## Au₆SbAsS₆ (No. 146)
SevenNet-l3i5 (machine-learned potential) results
E_f: -0.1 eV/atom

## Fe₂PtNi intermetallic (No. 47)
EAM (force field) results
lowest optical-branch frequency at the BZ center (negative for an imaginary mode): 92.70 cm^-1

## Zn4SO3 (P3m1)
PBEsol results
remark: doubtful: the cell and its end members may not have kept one structure
ZnO–ZnS mixing energy (P63mc endmembers as reference): 96.42 meV per atom

## V₂MnFe intermetallic (No. 123), (110) surface plane, 6.0 Å thick layer
PBEsol results
average distance from each atom to its closest neighbor: 2.395 angstrom
distance between the top and bottom atomic planes of the slab: 4.093 angstrom
minimum interatomic distance: 2.331 angstrom

## tungsten molybdenum telluride (WMo₃Te₈) (No. 44), V_Te× (site 4 of 4), supercell size: 24 atoms, reference: pure elements
optB88-vdW results
remark: doubtful: it includes the strain energy of another functional's geometry
defect formation enthalpy ΔHf: 2.8 eV

## yttrium scandium indium nitride (YSc₂InN₄) (No. 119)
PBEsol results
directional harmonic mean hole mass ⟨1/mh*⟩⁻¹: 0.390 mₑ
arithmetic mean of the Voigt and Reuss shear moduli: 125.8 GPa
Hill-averaged Young's modulus: 308.7 GPa
elastic stiffness c11: 338.8 GPa
elastic stiffness c12: 109.3 GPa

## Mo₆IrPt intermetallic (No. 200)
r²SCAN results
density of states within about 0.4 eV of the Fermi energy: 1.029 states/eV per atom

## SnGeS₃Se (No. 1), Cl_S (site 1 of 3), site fraction 1/18
LDA results
net spin magnetization integrated over the cell: 1 Bohr magnetons
maximum site-projected spin moment: 0.383 Bohr magnetons